Calculated properties

crystal & space group & system & method & remark & result \\
\hline
gaseous P(SMe)3 & - & name: tris(methanethiolato)phosphine & B2GP-PLYP-D3(BJ)//ωB97X-D3(BJ) & not checked against measurements & IE_v 8.24 eV; adiabatic ionization energy 7.69 eV; EA_ad 0.12 eV; E(neutral) − E(anion) at the anion's equilibrium geometry 1.56 eV \\
gas-phase dissociative ionization e⁻ + PtCl2(cod) → PtCl(cod) + Cl⁺ + 2 e⁻ & - & cod: 1,5-cyclooctadiene & ωB97M-V//ωB97X-D3(BJ) & not checked against measurements & reaction threshold energy from thermochemistry at 0 K 16.61 eV \\
TiO(C$_2$H$_6$O$_2$)(H$_2$O)$_3$²⁺ (aq) & - & distorted octahedral, singlet, ligand bound by 2 alcohol OH, protonated at coordinated alcohol O ×2; ligand, in any protonation state: ethylene glycol & B3LYP-D4/C-PCM with no outer waters & - & shortest bond length from Ti to the ligand's alcohol OH 2.075 Å; longest bond length from Ti to the ligand's alcohol OH 2.340 Å; Ti–oxo bond length 1.616 Å; r(Ti–O$_{water}$) 2.074 Å \\
gallium zinc oxide (amorphous, 1 Ga per 5 Zn) & - & Ga atom (bonded to 4 O; 3.96 Å from the defect) at interstitial H (charge -1; as a hydroxyl; nearest metals Zn at 2.5 Å, Zn at 2.5 Å, Zn at 3.3 Å, Zn at 3.4 Å and Zn at 3.6 Å) & r2SCAN & such values missed their lab check; a learned potential made the glass; it may ionize in a larger cell; metals trap two of the electrons, and in HSE06 such forms are almost never as stable as charge +1 & quadrupole interaction constant C_Q of the ⁷¹Ga nucleus 13.3 MHz; asymmetry parameter η of the electric field gradient tensor 0.89 \\
aqueous [Ce(C2H6O2)(H2O)6]³⁺ & - & square antiprismatic, doublet, ligand bound by 2 alcohol OH, protonated at coordinated alcohol O ×2; ligand, in any protonation state: ethylene glycol & B3LYP-D4/C-PCM with 12 explicit outer waters & - & mean bond length from Ce to the ligand's alcohol OH 2.623 Å; mean Ce–O(H2O) bond length 2.556 Å; hydrogen-bond number N$_{HB}$ (donor: solute, acceptor: outer waters) 14; count of accepted hydrogen bonds from outer-sphere water 3 \\
Ge(111), with one H on each top Ge atom & - & etch step (*Ge)SiH(OH)2 → *GeH + Si(OH)2(g) (Si(OH)2 leaving), 1.25 nm² cell & transition-state theory on HSE06-D3(BJ)//r2SCAN+rVV10 & r2SCAN+rVV10 missed its lab check on barriers; the group first parts from its back bond & log10(k/s⁻¹) for barrier crossing at 25 °C -25.2; log10(k/s⁻¹) for barrier crossing at 250 °C -8.8; log10(k/s⁻¹) for barrier crossing at 600 °C 0.0 \\
CaF2 & Fm-3m & interstitial Pt & DD-RSH-CAM & a lower state may be missing; this method missed its lab check on levels & zero-phonon energy for electron capture at a centre of charge +2 6.74 eV; structural relaxation energy after a defect of charge +2 captures an electron 2.44 eV; mean phonon energy E$_{ph}$ for capture of an electron by the +2 charge state 55 meV; S (Huang–Rhys, lower bound) for e⁻ capture at q = +2 44.4; classical barrier for nonradiative electron capture in the +2 charge state 1.89 eV; emission peak energy for radiative electron capture in charge state +2 4.30 eV \\
hydroxylated α-Al2O3(0001), with 5.1 terminal OH and 5.1 bridging OH per nm² & - & N atom (in C4H13N2Si; bonded to 2 C and Si) of the adsorbed product of the step O-H* + SiH(NMe2)3 → O-SiH(NMe2)2* + HNMe2, coverage 0.73 per nm² & r2SCAN ΔSCF on r2SCAN+rVV10 geometries & its lab check passed, but had no case like this; the product may have lower forms & E$_B$(N 1s) (adsorbate-free surface E$_{vac}$ = 0, calibrated to one experimental line) 403.89 eV \\
initially bare Al(110), then modified (added Br: 2.2 per nm²) & - & recoil ejection of Br from the surface, kick along the outward normal to the Br atom, which has 1 Br-Al bond to the surface and is outermost, 0.90 nm² cell at 0 K, one trajectory after a recoil of 3.346 eV & r2SCAN molecular dynamics & - & potential energy gained by the system at time 290.59 fs 3.03 eV \\
cubic MgAl$_2$O$_4$ & Fd$\bar{3}$m, No. 227 & spinel structure, sheared along [1$\bar{1}$0] on (111), with the other stress components free to relax & PBEsol & not checked against measurements; in r2SCAN an instability sets in before the peak & engineering shear strain at peak shear stress 42 % \\
gas-phase reaction (EtCp)Rh(CO)₂ + PH$_3$ → Rh(PH$_2$)(CO)$_2$ + EtCpH & - & EtCpH: 1-ethylcyclopentadiene & transition-state theory with Eckart tunneling on PBE0-D3(BJ)//ωB97X-D3(BJ) & the same calculation in ωB97M-V missed its lab check on rates & log₁₀[k$_∞$(100 °C)/(cm³ molec⁻¹ s⁻¹)] -25.9; log₁₀[k$_∞$(200 °C)/(cm³ molec⁻¹ s⁻¹)] -22.1; log₁₀[k$_∞$(300 °C)/(cm³ molec⁻¹ s⁻¹)] -20.4; log₁₀[k$_∞$(400 °C)/(cm³ molec⁻¹ s⁻¹)] -19.3 \\
Ir self-diffusion along the coincidence interface of Ir(111) with bcc Ta(110) & - & 6:5 surface unit cells, twist angle 19.5°, in-plane strain in Ta of 0.8% and -1.3% & RPBE & the same calculation in r2SCAN missed its lab check; an idealized interface; metastable, as the host can rebuild around the defect & V_Ir formation energy 1.36 eV \\
first saddle point along the path for aqueous-phase Si–N cleavage by OH⁻ in a Si(OH)$_3$–NHSiH$_3$ cluster representing silicon nitride & - & 4 further explicit waters, etchant at 1 mol/L, associative path; at this point: Si-O forms and H transfer & ωB97M-V/SMD//B3LYP-D4 & - & Si-N Wiberg bond order (bond to the leaving group) 0.72; IAO atomic charge at the Si centre 1.86 e; leaving N atom charge (IAO) -1.19 e; Si-O WBO (bond being formed) 0.19 \\
Mo diffusion along the Σ3 (111)[1-10] symmetric tilt grain boundary in fcc Rh & - & - & PBEsol & the same calculation in r2SCAN missed its lab check & energy of Mo in the substitutional position above its ground-state configuration there 0.00 eV; energy of the Mo–vacancy pair on the Rh lattice sites above the Mo ground-state configuration there 1.70 eV \\
non-crystalline SiO$_2$ with free OH at an areal density of 1.4 nm⁻² & - & etch step (*O)SiF3 + H2O(g) → *OH + SiF3(OH)(g) (H2O breaking the last Si-O back bond; once the site has reacted with 2 HF), Si center with bond distances of 1.56, 1.57 and 1.58 Å to F and 1.59 Å to O before reaction, 1.59 Å bond cleaved, 1.45 nm² simulation cell & HSE06-D3(BJ)//r2SCAN+rVV10 with a CCSD(T) cluster correction & r2SCAN+rVV10 missed its lab check on barriers; a higher saddle may lie on the way; one patch of a glass that a learned potential made; one site of one small amorphous model; the surface is metastable, as it has a lower form & activation barrier relative to the adsorbed reactants 1.27 eV; saddle-point energy relative to the separated-reactant asymptote 0.73 eV; reverse barrier from the adsorbed products 1.05 eV \\
substitutional Mo on Ti sites at the (113) twin boundary in C54 TiSi$_2$ & - & 1.4 solute atoms nm⁻², cell setting with a shortest and c longest & r2SCAN & the solute's site lies off the boundary plane & closest Mo-Si approach 2.46 Å; QTAIM (Bader) atomic charge of the Mo solute 0.07 e; normal expansion relative to the clean grain boundary 0.01 Å \\
amorphous HfOF2 & - & reaction Hf(NMe2)2* + F* + HNMe2(g) → Hf(NMe2)3* + HF(g) at a top Hf atom (originally bonded to 6 F), 1.39 nm² cell & rev-vdW-DF2//r2SCAN+rVV10 & not checked against measurements; one site of one small amorphous model & ligand uptake energy (negative = exothermic) 1.22 eV \\
V-on-Si substitutional center near the interface of SiO$_2$ with the polar basal planes of 4H-SiC & - & 1.3 Å from the SiO$_2$/4H-SiC(000$\bar{1}$) interface (C face, interface 2), on the SiC side, site bonded to 4 C & r2SCAN & one site in one model; shallow levels aren't counted & favored charge state with the Fermi energy at the 4H-SiC VBM 1 e; stable charge state at the CBM of 4H-SiC -1 e \\
c-BAs & - & Ba$_{B}$ defect & HSE06 & not checked against measurements & maximum stable charge state 1 e; lowest value of q among the stable charge states -1 e \\
gas-phase dissociative electron attachment e⁻ + MnCp(C2H4)(CO)2 → Mn(C2H4)(CO)2⁻ + Cp & - & - & PBE0-D3(BJ)//ωB97X-D3(BJ) & not checked against measurements; the double hybrid and the other functionals disagree & reaction threshold energy from thermochemistry at 0 K 2.20 eV \\
cubic RhAl & Pm$\bar{3}$m, No. 221 & Al vacancy (V$_{Al}$) diffusion, self-diffusion & r2SCAN & - & relaxation volume in the lowest-energy state -6.2 Å³; saddle-point relaxation volume 0.6 Å³ \\
an extra O atom in amorphous TiB2 & - & in one cell, at the highest saddle of the easiest endless path, with nearby atoms B 1.75, Ti 2.00, Ti 2.02, Ti 2.02 Å away & r2SCAN & a learned potential made the glass & Bader charge on O -1.31 e; approximate volume change per added O atom 6.5 Å³; displacement of the most displaced host atom (B) 0.25 Å \\
polar orthorhombic (Pca21) ZrO2 with Mg on 6.25% of the cation sites and compensating vacancies on 3.12% of the O sites & - & clamped to the polar phase's (001) plane at +2% biaxial strain, in its own lowest orientation, one quasi-random Zr30Mg2O62 cell & r2SCAN+rVV10 & not checked against measurements & shortest pseudocubic lattice parameter 5.011 Å; median of the three pseudocubic lattice parameters 5.168 Å; maximum pseudocubic lattice parameter 5.344 Å \\
adsorbate-free ($\bar{1}$11) face of monoclinic-phase HfO$_2$ & - & band of the rock of CH3 bonded to N (mixed with the antisymmetric N-C stretch of CH3 bonded to N; the 3rd highest in wavenumber of 3 such; 5 modes per cell) at the reacting site after the step SiMe2(NMe2)2 → SiMe2(NMe2)* + NMe2*, 1.3 nm² surface cell & PBEsol & not checked against measurements; the product may have lower forms & out-of-plane IR intensity per cell 2.5 km/mol \\